DFT results

gaseous Al(NEt2)2, name: bis(diethylamido)aluminium by PBE0-D3(BJ)//ωB97X-D3(BJ) (remark: not checked against measurements) → vertical ionization potential 6.80 eV, adiabatic IE 5.48 eV, vertical EA 0.53 eV, adiabatic electron affinity EA_ad 1.11 eV, negative-ion vertical detachment energy 1.43 eV
gaseous HfF2Cl, name: chlorodifluorohafnium by r2SCAN-D4//ωB97X-D3(BJ) (remark: not checked against measurements) → vertical ionization potential 8.36 eV, adiabatic IE 7.96 eV, vertical EA 1.07 eV, adiabatic electron affinity EA_ad 1.06 eV, negative-ion vertical detachment energy 1.19 eV
gaseous GeHEt3, name: triethylgermane by B2GP-PLYP-D3(BJ)//ωB97X-D3(BJ) (remark: not checked against measurements) → vertical ionization potential 9.50 eV, adiabatic IE 8.59 eV
gaseous GeMe3(OH), name: hydroxytrimethylgermane by B2GP-PLYP-D3(BJ)//ωB97X-D3(BJ) (remark: not checked against measurements) → vertical ionization potential 10.06 eV, adiabatic IE 9.13 eV
gaseous SiF(OMe)3, name: fluorotrimethoxysilane by r2SCAN-D4//ωB97X-D3(BJ) (remark: not checked against measurements) → vertical ionization potential 9.92 eV, adiabatic IE 9.46 eV
gaseous MoI5, name: molybdenum pentaiodide by r2SCAN-D4//ωB97X-D3(BJ) (remark: not checked against measurements) → vertical ionization potential 7.71 eV, adiabatic electron affinity EA_ad 3.92 eV
gaseous GeH(OH)2, name: hydridodihydroxogermanium by PBE0-D3(BJ)//ωB97X-D3(BJ) (remark: not checked against measurements) → vertical ionization potential 8.62 eV, adiabatic IE 7.50 eV, vertical EA 1.02 eV, adiabatic electron affinity EA_ad 1.82 eV, negative-ion vertical detachment energy 2.48 eV
gaseous H2NCH2CH2NH2, name: ethylenediamine by CCSD(T)//ωB97X-D3(BJ) → vertical ionization potential 9.29 eV, adiabatic IE 8.22 eV
gaseous TaCl2Br2, name: dibromodichlorotantalum by B2GP-PLYP-D3(BJ)//ωB97X-D3(BJ) (remark: not checked against measurements) → vertical ionization potential 7.19 eV, adiabatic IE 6.86 eV, vertical EA 1.59 eV, adiabatic electron affinity EA_ad 1.87 eV, negative-ion vertical detachment energy 2.21 eV
gaseous P(vinyl)3, name: trivinylphosphine by r2SCAN-D4//ωB97X-D3(BJ) (remark: not checked against measurements) → vertical ionization potential 7.98 eV, adiabatic IE 7.28 eV
gaseous B(NHMe)3, name: tris(methylamino)borane by r2SCAN-D4//ωB97X-D3(BJ) (remark: this method's mean absolute error is over its lab check's limit) → vertical ionization potential 7.68 eV
gaseous SiHBrI2, name: bromodiiodosilane by CCSD(T)//ωB97X-D3(BJ) → vertical ionization potential 9.65 eV
gaseous ZrFCl, name: chlorofluorozirconium by ωB97M-V//ωB97X-D3(BJ) (remark: not a one-electron transition, so may not be a spectrum's first strong band) → vertical ionization potential 7.29 eV
gaseous Mo(PF3)3, name: tris(trifluorophosphine)molybdenum by PBE0-D3(BJ)//ωB97X-D3(BJ) (remark: not checked against measurements) → vertical ionization potential 8.80 eV, adiabatic IE 8.10 eV, vertical EA 1.53 eV, adiabatic electron affinity EA_ad 1.73 eV, negative-ion vertical detachment energy 2.10 eV
gaseous Ir(acac), name: (acetylacetonato)iridium by r2SCAN-D4//ωB97X-D3(BJ) (remark: not checked against measurements) → vertical ionization potential 6.88 eV, adiabatic IE 6.85 eV, vertical EA 0.53 eV
gaseous SnMe3(OH), name: hydroxotrimethyltin by r2SCAN-D4//ωB97X-D3(BJ) (remark: not checked against measurements) → vertical ionization potential 9.10 eV, adiabatic IE 8.54 eV
gaseous AlH2(iBu), name: dihydrido(isobutyl)aluminium by B2GP-PLYP-D3(BJ)//ωB97X-D3(BJ) → vertical ionization potential 9.65 eV, adiabatic IE 8.61 eV
gaseous AgI, name: silver monoiodide by r2SCAN-D4//ωB97X-D3(BJ) (remark: includes a large, rough spin-orbit shift) → vertical ionization potential 8.72 eV
gaseous BiOCl, name: chlorooxobismuth by B2GP-PLYP-D3(BJ)//ωB97X-D3(BJ) (remark: not checked against measurements) → vertical ionization potential 10.24 eV, adiabatic IE 9.80 eV, vertical EA 1.65 eV, adiabatic electron affinity EA_ad 1.99 eV, negative-ion vertical detachment energy 2.00 eV
gaseous BCl3(PH3), name: trichloro(phosphine)boron by ωB97M-V//ωB97X-D3(BJ) (remark: not checked against measurements) → vertical ionization potential 10.44 eV, adiabatic electron affinity EA_ad 0.57 eV, negative-ion vertical detachment energy 1.90 eV
gaseous Nb(NH2), name: amidoniobium by B2GP-PLYP-D3(BJ)//ωB97X-D3(BJ) (remark: not checked against measurements) → vertical ionization potential 6.52 eV, adiabatic IE 6.51 eV
gaseous WH2F, name: fluorodihydridotungsten by CCSD(T)//ωB97X-D3(BJ) (remark: not checked against measurements) → vertical ionization potential 8.70 eV, adiabatic IE 8.51 eV, vertical EA 0.62 eV, adiabatic electron affinity EA_ad 1.10 eV, negative-ion vertical detachment energy 1.73 eV
gaseous RuOF2, name: difluorooxoruthenium by CCSD(T)//ωB97X-D3(BJ) (remark: not checked against measurements) → vertical ionization potential 10.75 eV, vertical EA 2.02 eV, adiabatic electron affinity EA_ad 2.52 eV, negative-ion vertical detachment energy 2.85 eV
gaseous SnMe2(OMe), name: methoxodimethyltin by r2SCAN-D4//ωB97X-D3(BJ) (remark: not checked against measurements) → vertical ionization potential 7.40 eV, adiabatic IE 6.59 eV, vertical EA 1.16 eV, adiabatic electron affinity EA_ad 1.84 eV, negative-ion vertical detachment energy 2.34 eV
gaseous Ru(EtCp)(CO)2, name: dicarbonyl(ethylcyclopentadienyl)ruthenium by ωB97M-V//ωB97X-D3(BJ) (remark: not checked against measurements) → vertical ionization potential 6.94 eV, AIE (cation rearranges) 6.53 eV, vertical EA 1.23 eV, adiabatic electron affinity EA_ad 1.69 eV, negative-ion vertical detachment energy 2.22 eV
gaseous c-C4H2F6, name: 1,1,2,2,3,3-hexafluorocyclobutane by PBE0-D3(BJ)//ωB97X-D3(BJ) → vertical ionization potential 11.66 eV
gaseous SiMe2(NHMe), name: dimethyl(methylamido)silicon by r2SCAN-D4//ωB97X-D3(BJ) (remark: not checked against measurements) → vertical ionization potential 6.60 eV, adiabatic IE 5.61 eV, vertical EA 0.00 eV, adiabatic electron affinity EA_ad 0.57 eV, negative-ion vertical detachment energy 1.31 eV
gaseous GaMe2(dmp), name: (3-dimethylaminopropyl)dimethylgallium by r2SCAN-D4//ωB97X-D3(BJ) (remark: not checked against measurements) → vertical ionization potential 8.00 eV, adiabatic IE 7.08 eV
gaseous Se(iPr), name: isopropylselenium by ωB97M-V//ωB97X-D3(BJ) (remark: not checked against measurements) → vertical ionization potential 8.59 eV, adiabatic IE 8.53 eV, vertical EA 1.75 eV, adiabatic electron affinity EA_ad 1.81 eV, negative-ion vertical detachment energy 1.83 eV
gaseous In(vinyl)2, name: divinylindium by B2GP-PLYP-D3(BJ)//ωB97X-D3(BJ) (remark: not checked against measurements) → vertical ionization potential 6.97 eV, adiabatic IE 5.90 eV, vertical EA 1.01 eV, adiabatic electron affinity EA_ad 1.56 eV, negative-ion vertical detachment energy 1.89 eV
gaseous AlH3(C2H4), name: (ethylene)trihydridoaluminium by B2GP-PLYP-D3(BJ)//ωB97X-D3(BJ) (remark: not checked against measurements) → vertical ionization potential 10.44 eV, AIE (cation rearranges) 7.61 eV, adiabatic electron affinity EA_ad 0.68 eV, negative-ion vertical detachment energy 2.01 eV
gaseous Ir(Me-amd)(C2H4), name: (N,N'-dimethylacetamidinato)(ethylene)iridium by B2GP-PLYP-D3(BJ)//ωB97X-D3(BJ) (remark: not checked against measurements; an electronic state is unsure) → vertical ionization potential 6.63 eV